Simulation summary

At the DFT-LDA level, polar o-Hf0.5Zr0.5O2 with 6.25% of the cations replaced by Pr and 1.56% of the O sites left vacant as compensation (zero stress, single Hf15Zr15Pr2O63 SQS, homogeneous polarization switching via the tetragonal phase) (remark: not checked against measurements; the tetragonal structure is distorted) shows a ferroelectric switching barrier of 49.3 meV per formula unit, an energy difference between the reversed and initial states at fixed dopant positions of 32.6 meV per formula unit and a half the switched polarization along c of 50.1 μC/cm².
At the HSE06 on r2SCAN geometries level, an O atom (bonded to 2 In and 2 Ga; 2.77 Å from the defect) at an O vacancy with one H 2.6 Å away (charge -1; as H on metal; the missing O was bonded to 3 In and 1 Zn; the metals nearest to the vacant site are Ga at 1.7 Å, In at 1.7 Å, In at 2.5 Å, In at 2.9 Å and Zn at 3.2 Å) in amorphous phase of In-Ga-Zn-O with 4:1:1 cation stoichiometry (remark: such values missed their lab check; a learned potential made the glass; metals trap two of the electrons, and in HSE06 such forms are almost never as stable as charge +1) shows a C_Q (e²qQ/h) of ¹⁷O of 2.95 MHz.
According to r2SCAN meta-GGA, vacancy-mediated Rh diffusion in Ru2Al3 (space group I4/mmm, No. 139) (starting from an Rh_Al–V_Al pair, whose minimum-energy arrangement puts Rh on the Ru sublattice) has a Bader charge on Rh in the most stable configuration of -1.98 e, a magnetic moment of Rh in the lowest-energy state of 0 μ_B, a ground-state relaxation volume of -7.3 Å^3, a shortest Rh-Al distance in the lowest-energy state of 2.52 angstrom and a shortest Rh-Ru distance in the lowest-energy state of 2.74 angstrom.
According to optB86b-vdW on r2SCAN geometries, vacancy-mediated Y diffusion in MoSi2 (space group I4/mmm, No. 139) (occupying the Mo lattice site, associated with a missing Mo atom) (remark: not checked against measurements; may not be converged with the cell's size) has an impurity–vacancy binding energy (positive if attractive) of 0.34 eV.
At the RPBE on r2SCAN geometries level, vacancy-mediated Pd diffusion in Mo2C (space group Pbcn, No. 60) (on the Mo site, paired with a V_Mo, axes a < c < b, rich limits from the pure elements or spontaneous vacancy formation, competing phases ignored) (remark: the same calculation in r2SCAN missed its lab check; diffusion in real samples may be far faster) shows an activation energy of diffusion with equilibrium vacancies, Mo-rich of 4.82 eV and an activation energy of diffusion with equilibrium vacancies, C-rich of 4.55 eV.
At the PBE0-D3(BJ)//ωB97X-D3(BJ) level, the oxidative addition RuH2(PF3)3(g) + Si2H6(g) → RuH2(SiH3)2(PF3)3(g) (remark: the same calculation in ωB97M-V missed its lab check on transition metals' reaction enthalpies; an atom bridges the metal and another atom in the product; the path may end in a higher isomer of the product) shows a ΔHr(T = 298 K) of -151.3 kJ mol⁻¹.
According to rev-vdW-DF2, the band of the O-H stretch of OH bonded to Si (one mode per cell) at the reacting site after the step Zr-O-H* + HfCl4 → Zr-O-HfCl3* + HCl (earlier: ZrCl4 binds at O-H and loses Cl as HCl, then H2O replaces the grafted group's Cl with OH, releasing HCl (three times)) on α-cristobalite SiO2(101) with 4.9 single silanols per nm² (1.6 nm² cell) (remark: such values missed their lab check in r2SCAN+rVV10; the product may have lower forms) has a vibrational frequency in the harmonic approximation of 3662 1/cm.
According to PBEsol on HSE06 geometries, the Fe-Ge pair (Fe_Ga–Ge_Ga) in GaN (0 charge state, S = 2, near-C1 symmetry) has an integrated spin density summed over all Fe sites of 3.43 electrons, an integrated spin density summed over all Ga sites of 0.10 electrons, an integrated spin density summed over all Ge sites of 0.01 electrons and an integrated spin density summed over all N sites of 0.46 electrons.
At the HSE06 on r2SCAN geometries level, an O atom (bonded to 2 In and 2 Zn; 2.94 Å from the defect) at an O vacancy (charge 0; the missing O was bonded to 3 In; nearest metals In at 1.5 Å, In at 1.9 Å, In at 2.7 Å, In at 2.8 Å and Zn at 2.9 Å) in amorphous In-Zn oxide (In:Zn = 5:1) (remark: such values missed their lab check; a learned potential made the glass) shows a C_Q (e²qQ/h) of ¹⁷O of -1.87 MHz.
According to r2SCAN on HSE06 geometries, Ta on the Ti site (Ta_Ti) in rutile TiO2 (space group P42/mnm, No. 136) (charge 0, spin 1/2, about C2v symmetry, nucleus: Ti with 6 O at 2.00 to 2.03 Å, with the most spin) (remark: hardly checked against measurements for such a metal; the defect's images may have set the spin's place; the orbital term is left out, and may be large; in a test radical the isotropic part was over 25% off the all-electron value) has an axial component of the ⁴⁷Ti hyperfine tensor, (A∥ − a_iso)/2 of 8.01 MHz.
According to r2SCAN meta-GGA, an added oxygen atom in amorphous Pd80Si20 (single cell, highest saddle along the lowest-barrier percolating path, neighbours Pd at 2.04, 2.04, 2.08, 2.25 Å, no ZPE) (remark: not checked against measurements; for H in metallic glasses such barriers are mostly above the measured ones; a learned potential made the glass) has an activation energy for permeation per atom relative to triplet O2 gas of 0.76 eV and an activation energy for diffusion of 1.58 eV.
According to LAK on r2SCAN geometries, a Zn atom (bonded to 4 O; 3.48 Å from the defect) at interstitial H (charge -1; as H on metal; nearest metals Zn at 1.7 Å, In at 1.9 Å, Zn at 2.2 Å, Zn at 3.3 Å and Zn at 3.3 Å) in amorphous phase of In-Ga-Zn-O with 5:1:6 cation stoichiometry (remark: such values missed their lab check; a learned potential made the glass; usually not the lowest form at this charge) has a ⁶⁷Zn C_Q of 22.0 MHz.